Relaxed structures from a DFT study of Mg on Hf's site next to N on O's site in HfZrO4 (Pc); polar orthorhombic phase, Hf and Zr in alternate (001) planes, on the O site with 2 Hf and 1 Zr at a mean 2.11 Å

They can include metastable forms, forms that only their symmetry keeps from distorting, and reference structures, such as a clean host or a free molecule. Many lattices were held, and may come from another functional. Learned potentials proposed many of the starting structures, and made any amorphous part.

A supercell with the defect (23 Hf, 1 Mg, 1 N, 95 O and 24 Zr atoms, charge +2, net moment 1 μB), relaxed in HSE06:
144
Lattice="-5.2731 -10.1022 5.0861 -5.25 5.0511 -10.1482 5.2808 -5.0511 -10.1641" pbc="T T T"
Zr -0.107 -1.215 -17.773
O -1.39 -4.857 -16.483
O -1.384 0.206 -16.514
O -0.707 -2.184 -15.973
Hf -2.427 -6.202 -15.218
Hf 0.167 -3.859 -15.236
Hf -2.453 -1.154 -15.237
O -3.815 -5.24 -13.96
O -1.183 -4.879 -13.963
O -1.189 0.177 -13.976
O -3.824 -0.204 -13.934
O -4.558 -7.929 -13.402
O -1.911 -7.248 -13.444
O -4.549 -2.895 -13.396
O 0.713 -2.865 -13.434
O -1.907 -2.188 -13.433
Zr -2.771 -8.923 -12.677
Zr -0.159 -6.256 -12.679
Zr -5.424 -6.239 -12.671
Zr -2.77 -3.869 -12.691
Zr 2.472 -3.822 -12.679
Zr -0.14 -1.192 -12.693
Zr -2.725 1.12 -12.685
O -4.032 -10.296 -11.405
O -1.404 -9.954 -11.416
O -4.034 -5.249 -11.397
O 1.221 -5.238 -11.439
O -1.402 -4.876 -11.406
O 3.853 -4.875 -11.431
O -4.02 -0.173 -11.395
O -1.404 0.169 -11.41
O -3.409 2.247 -11.021
O -3.407 -7.887 -10.885
O -6.182 -7.299 -10.889
O -0.742 -7.284 -10.904
O -3.317 -2.858 -10.858
O 1.924 -2.87 -10.871
O -0.692 -2.192 -10.854
O -5.963 -2.177 -10.84
Hf -5.088 -8.928 -10.16
Hf 0.191 -8.942 -10.159
Hf 2.814 -6.29 -10.205
Hf 0.18 -3.895 -10.164
Hf -2.454 -11.287 -10.148
Hf -2.446 -6.235 -10.142
Hf -7.621 -6.049 -10.051
Hf -5.027 -3.845 -10.144
Hf -2.422 -1.195 -10.113
Hf -5.068 1.162 -10.14
O 1.443 -5.283 -8.963
O -3.84 -10.281 -8.9
O -1.194 -9.932 -8.905
O -3.821 -5.24 -8.88
O -1.173 -4.886 -8.893
O 4.076 -4.907 -8.934
O -6.442 -4.846 -8.865
O -3.785 -0.173 -8.868
O -6.439 0.179 -8.874
O -1.161 0.176 -8.889
O -4.571 -7.92 -8.366
O 0.712 -7.923 -8.364
O -7.205 -7.242 -8.363
O -1.912 -7.25 -8.36
O 3.362 -7.242 -8.391
O -4.51 2.177 -8.37
O -1.934 -12.261 -8.344
O -4.518 -2.852 -8.342
O 0.784 -2.906 -8.327
O -7.185 -2.164 -8.33
O -1.833 -2.205 -8.298
Zr 2.544 -4.012 -7.777
Zr -0.055 -1.177 -7.697
Zr -0.147 -11.257 -7.61
Zr -2.786 -8.926 -7.626
Zr 2.481 -8.909 -7.614
Zr -5.412 -6.254 -7.577
Zr -0.143 -6.243 -7.597
Zr -2.766 -3.897 -7.607
Zr -5.406 -1.182 -7.601
Zr -2.743 1.155 -7.571
Zr -8.051 -3.803 -7.54
O 1.325 -5.156 -6.401
O -1.477 -4.965 -6.372
O -4.038 -10.291 -6.334
O 1.227 -10.271 -6.334
O -1.407 -9.9 -6.333
O -9.34 -5.188 -6.285
O -4.08 -5.207 -6.326
O -6.708 -4.889 -6.321
O -4.055 -0.177 -6.31
O -1.371 -0.052 -6.31
O -0.728 -12.298 -5.812
O -3.367 -7.904 -5.824
O 1.909 -7.887 -5.808
O -6.009 -7.27 -5.802
O -0.684 -7.219 -5.759
O -3.227 -2.854 -5.777
O -8.629 -2.825 -5.769
O -5.971 -2.208 -5.808
O -3.347 2.169 -5.793
O -0.05 -2.408 -5.648
Hf -2.437 -11.285 -5.081
Hf -5.072 -8.92 -5.078
Hf 0.186 -8.921 -5.058
Hf -7.74 -6.24 -5.07
Hf -2.481 -6.245 -5.056
Mg 0.016 -4.417 -5.088
Hf -5.092 -3.877 -5.056
Hf 0.187 -13.938 -5.045
Hf -2.555 -1.146 -4.967
N 1.05 -2.37 -4.893
O -3.829 -10.301 -3.815
O -1.2 -9.96 -3.809
O -3.867 -5.252 -3.81
O -9.09 -5.229 -3.789
O -6.465 -4.878 -3.81
O -1.279 -4.94 -3.75
O -3.854 -0.155 -3.8
O -1.214 0.211 -3.805
O 0.745 -2.752 -3.629
O -1.932 -12.321 -3.281
O -4.548 -7.94 -3.277
O -7.195 -7.268 -3.301
O -1.921 -7.281 -3.275
O -4.522 -2.846 -3.312
O -1.89 -2.166 -3.266
Zr -2.774 -3.905 -2.559
Zr -2.774 -8.918 -2.53
Zr -5.433 -6.252 -2.541
Zr -0.163 -6.248 -2.516
Zr -0.203 -1.071 -2.475
O -4.05 -5.259 -1.26
O -3.981 -10.326 -1.246
O -1.354 -9.862 -1.247
O -1.409 -4.861 -1.234
O -6.031 -7.33 -0.764
O -0.727 -2.219 -0.776
O -3.35 -7.924 -0.706
O -3.376 -2.877 -0.749
Hf -5.064 -8.917 0.024
Hf -2.452 -6.222 0.015
O -3.838 -10.209 1.336
O -3.831 -5.22 1.267
O -4.581 -7.884 1.795
